DFT results

| Compound | Symmetry | Case | Method | Remark | Result |
|---|---|---|---|---|---|
| Cu4TiTe4 | I-42m | - | r²SCAN | - | a 5.956 Å; length of lattice vector c 12.06 Å; calculated density 6.308 g cm⁻³; mean nearest-neighbour distance 2.570 Å |
| In3Se2S2 | C2/m, No. 12 | -4.5% biaxial strain in the (001) plane | r²SCAN | - | a 12.33 Å; b-axis lattice constant 3.711 Å; length of lattice vector c 7.021 Å; calculated density 5.918 g cm⁻³; mean nearest-neighbour distance 2.654 Å; min. In–1NN distance 2.642 Å |
| Au3Sn | Pmmn, No. 59 | - | HSE06 | without LO-TO splitting | highest Γ-point phonon frequency 135 cm⁻¹ |
| Mg2Si2PSbAs2 | C2, No. 5 | - | r²SCAN | - | volume per atom 24 A^3/atom |